Calculated properties

## orthorhombic Li3VS2Se2 in Cmm2
r2SCAN+D3(BJ)-ATM results
static dielectric constant ε0: 4.3

## MgScAlS4 in Imma
DFT-PBEsol results
remark: doubtful
static dielectric constant ε0: 13.8

## tetragonal Cs2MgI2Cl2 in I4/mmm
DFT-PBEsol results
static dielectric constant ε0: 8.7

## rhombohedral CdZnS2 in R3m, +3% [0001]/[11-20] shear strain
DFT-PBEsol results
remark: doubtful
static dielectric constant ε0: 9.7